{"compound": "OH-terminated α-cristobalite SiO2(101), 4.9 single SiOH/nm²", "system": "reaction O-SiMe3* + MoO2Cl2 → O-MoO2Cl* + SiMe3Cl (inhibitor's displacement; following O-H* + SiMe3(NMe2) → O-SiMe3* + HNMe2; the grafted Si is bonded to one O of the surface), 1.63 nm² cell", "method": "r2SCAN+rVV10", "remark": "not checked against measurements", "ΔE_ads before reaction (negative if bound) [eV]": -0.70, "net reaction energy including product desorption, from separated reactants to separated products [eV]": 0.17, "product-complex energy relative to the separated reactants (products adsorbed, not yet desorbed) [eV]": -0.40, "desorption energy of the gaseous product [eV]": 0.57}
{"compound": "otherwise H-covered silicon(001)-2×1, strained by +3.0% in-plane", "system": "reaction Cl* + H* → HCl(g) (recombinative desorption) with one atom from each of two neighbouring top atoms that aren't dimerised (SiH-Cl and SiH-H), 2.51 nm² cell", "method": "r2SCAN+rVV10", "remark": "this method missed its lab check on barriers; a lower path may exist", "Ea [eV]": 2.16, "reverse reaction barrier relative to the adsorbed product state [eV]": 1.28}
{"compound": "InGaZnO4 (amorphous, low density, 4.75 g/cm³)", "system": "O atom (bonded to 1 Ga and 2 Zn; 3.69 Å from the defect) at an O vacancy holding two H (charge +2; as one H on metal and a hydroxyl; the missing O was bonded to 1 In, 1 Ga and 1 Zn; nearest metals Ga at 1.8 Å, In at 2.1 Å, Zn at 2.6 Å, Ga at 3.1 Å and Zn at 3.8 Å)", "method": "LAK on r2SCAN geometries", "remark": "such values missed their lab check; a learned potential made the glass", "¹⁷O C_Q [MHz]": 4.32}
{"compound": "CHCHCHC(CH)CHC adsorbed on Ru(0001) precovered with 3.9 O per nm²", "system": "1.02 nm² cell", "method": "r2SCAN+rVV10//rev-vdW-DF2", "remark": "the same calculation in rev-vdW-DF2 missed its lab check on clean surfaces; the layer rearranges into a higher form than its reference, and a lower one may exist", "formation energy w.r.t. CH4(g) + H2(g) [eV]": 7.76, "adsorption energy relative to that on the clean surface (positive = destabilized) [eV]": 1.25}